[r2SCAN meta-GGA] Cr3 Ga1 Se8 Ti1 [R3m, #160]: K/G = 1.77, longitudinal wave velocity = 4.35 km/s, shear-wave speed cs = 2.47 km/s, average acoustic velocity = 2.75 km/s, TD = 293 K, minimum lattice contribution to the thermal conductivity = 0.66 W m-1 K-1
[r2SCAN meta-GGA] Ba1 N1 Nb3 O7 [Cm, #8]: K/G = 3.09, longitudinal wave velocity = 5.86 km/s, shear-wave speed cs = 2.79 km/s, average acoustic velocity = 3.14 km/s, TD = 379 K, minimum lattice contribution to the thermal conductivity = 1.0 W m-1 K-1
[r2SCAN+rVV10] RbAgSb2S4 [C2/c]: K/G = 2.11, longitudinal wave velocity = 2.86 km/s, shear-wave speed cs = 1.54 km/s, average acoustic velocity = 1.72 km/s, TD = 169 K, minimum lattice contribution to the thermal conductivity = 0.36 W m-1 K-1
[r2SCAN meta-GGA] Rh3In3Ga [R-3m] (remark: metallic, and in good metals electrons carry most of the heat): K/G = 3.24, longitudinal wave velocity = 4.62 km/s, shear-wave speed cs = 2.16 km/s, average acoustic velocity = 2.44 km/s, TD = 279 K, minimum lattice contribution to the thermal conductivity = 0.74 W m-1 K-1
[r2SCAN meta-GGA] C1 N1 Na1 S1 [Pnma, #62]: K/G = 2.18, longitudinal wave velocity = 3.94 km/s, shear-wave speed cs = 2.10 km/s, average acoustic velocity = 2.35 km/s, TD = 263 K, minimum lattice contribution to the thermal conductivity = 0.64 W m-1 K-1
[r2SCAN meta-GGA] Ge1 Pt1 Se1 [P2₁3, #198]: K/G = 1.72, longitudinal wave velocity = 4.82 km/s, shear-wave speed cs = 2.76 km/s, average acoustic velocity = 3.06 km/s, TD = 344 K, minimum lattice contribution to the thermal conductivity = 0.82 W m-1 K-1
[r2SCAN meta-GGA] Ir2 Mg3 Ti1 [Fd3̄m, #227] (remark: metallic, and in good metals electrons carry most of the heat): K/G = 1.94, longitudinal wave velocity = 4.88 km/s, shear-wave speed cs = 2.70 km/s, average acoustic velocity = 3.01 km/s, TD = 345 K, minimum lattice contribution to the thermal conductivity = 0.85 W m-1 K-1
[r2SCAN+rVV10] I3 Rh1 Te6 [R3̄c, #167]: K/G = 2.14, longitudinal wave velocity = 2.30 km/s, shear-wave speed cs = 1.23 km/s, average acoustic velocity = 1.38 km/s, TD = 126 K, minimum lattice contribution to the thermal conductivity = 0.25 W m-1 K-1